Calculated properties

Substitutional Nb on the Ti site (Nb_{Ti}) in La2Ti2SiO9 (C2/m) (4i site at (0.42, 0, 0.55), under the growth conditions most favorable for the defect) was studied in r2SCAN with HSE06 band edges (remark: further charges may be stable), where its formation energy for EF in the middle of the band gap equals -1.70 eV.